Calculated properties

(-111)-oriented YAc3Be4O10 surface [P1, No. 1] / r²SCAN / surface energy: 1.13 J/m²
Ni2Al2Ge2O9 [P-3c1], (11-22) surface / r²SCAN+U / surface energy: 1.70 J/m²